DFT results

Task: estimate the PBE+D3(BJ) result for Sn3S2Se4 (C2/m).
Answer: hole conductivity effective mass (directional harmonic mean) 0.673 m0

Q: What does DFT-PBE give for Cs5RbO2Br2 (I4/mmm, #139) (remark: doubtful: the gap is so narrow that the bands may be inverted)?
A: The hole conductivity effective mass (directional harmonic mean) is 0.896 m0.

Q: What does rev-vdW-DF2 give for 2H-MoTe2 (P63/mmc, #194)?
A: The hole conductivity effective mass (directional harmonic mean) is 1.512 m0.

Q: What does PBE+D3(BJ) give for a two-dimensional crystal of Hf4TiS10 (C2/m, #12) (1-layer-thick film)?
A: The hole conductivity effective mass (directional harmonic mean) is 0.232 m0.

Task: estimate the DFT (LDA) result for I-Cu2WS4.
Answer: hole conductivity effective mass (directional harmonic mean) 0.799 m0

Task: estimate the SCAN result for SnGe5C6 (Cm, #8).
Answer: hole conductivity effective mass (directional harmonic mean) 0.347 m0

Task: estimate the PBE+D3(BJ) result for a two-dimensional crystal of SnZnSe2 (R3m, #160) (2 monolayers).
Answer: hole conductivity effective mass (directional harmonic mean) 0.229 m0

Q: What does DFT-PBE give for BaPb2Ti3O9 (P3m1) (remark: doubtful)?
A: The hole conductivity effective mass (directional harmonic mean) is 1.651 m0.

Q: What does DFT-PBEsol give for Cd6Zn4S6Te3Se (P1, #1) (remark: doubtful)?
A: The hole conductivity effective mass (directional harmonic mean) is 0.213 m0.

Task: estimate the PBE+D3(BJ) result for a two-dimensional crystal of BiSb5Se3Te6 (Cm, #8) (2 monolayers).
Answer: hole conductivity effective mass (directional harmonic mean) 0.273 m0

Q: What does GLLB-SC give for W2SeTe3 (Pmm2, #25)?
A: The hole conductivity effective mass (directional harmonic mean) is 0.525 m0.

Q: What does DFT (LDA) give for Li9P2N (R-3m)?
A: The hole conductivity effective mass (directional harmonic mean) is 0.927 m0.

Task: estimate the DFT-PBEsol result for Rb2Pb2Cl3IBr2 (Pmm2, #25).
Answer: hole conductivity effective mass (directional harmonic mean) 0.208 m0 and maximum zone-centre vibrational frequency of the computational cell 207.0 1/cm

Q: What does DFT-PBE give for Pb5SSe4 (Immm, #71) (remark: doubtful)?
A: The hole conductivity effective mass (directional harmonic mean) is 0.126 m0.

Q: What does DFT-PBE give for Ge3SnSi2N8 (R-3m)?
A: The hole conductivity effective mass (directional harmonic mean) is 0.689 m0, the isotropic shear modulus μ (Hill approximation) is 167.9 GPa, the isotropic Young's modulus in the Voigt–Reuss–Hill (VRH) scheme is 403.6 GPa, the single-crystal elastic constant C11 is 478.1 GPa, the single-crystal elastic constant C12 is 120.5 GPa and the single-crystal elastic constant C13 is 85.22 GPa.

Q: What does DFT-PBE give for Na6AgAuO2 (Fm-3m)?
A: The hole conductivity effective mass (directional harmonic mean) is 0.464 m0 and the Na3AuO–Na3AgO mixing energy (Pm-3m endmembers as reference) is 0.066 meV atom⁻¹.

Task: estimate the GLLB-SC result for Ga2TeSe (Cm, #8).
Answer: hole conductivity effective mass (directional harmonic mean) 0.464 m0

Q: What does PBEsol+D3(BJ) give for a two-dimensional crystal of Sb2OTe2 (C2/m, #12) (1-layer-thick film)?
A: The hole conductivity effective mass (directional harmonic mean) is 0.506 m0.

Q: What does DFT-PBEsol give for Rb3NaF4 (Pm-3m, #221) (remark: doubtful)?
A: The hole conductivity effective mass (directional harmonic mean) is 2.284 m0.

Q: What does GLLB-SC give for W2MoS5Te (Cm, #8)?
A: The hole conductivity effective mass (directional harmonic mean) is 0.833 m0.

Q: What does DFT (LDA) give for WMoS3Se (Cm, #8)?
A: The hole conductivity effective mass (directional harmonic mean) is 0.742 m0.

Q: What does DFT-PBEsol give for KSn4P3O12 (R3c, #161)?
A: The hole conductivity effective mass (directional harmonic mean) is 2.721 m0.

Q: What does DFT-r2SCAN give for Cd2Ag2AsPO8 (Amm2, #38)?
A: The hole conductivity effective mass (directional harmonic mean) is 1.998 m0.

Task: estimate the PBE+D3(BJ) result for In2SeS (P-3m1, #164).
Answer: hole conductivity effective mass (directional harmonic mean) 0.185 m0, isotropic shear modulus μ (Hill approximation) 15.12 GPa, isotropic Young's modulus in the Voigt–Reuss–Hill (VRH) scheme 38.53 GPa, single-crystal elastic constant C11 67.25 GPa and single-crystal elastic constant C12 22.40 GPa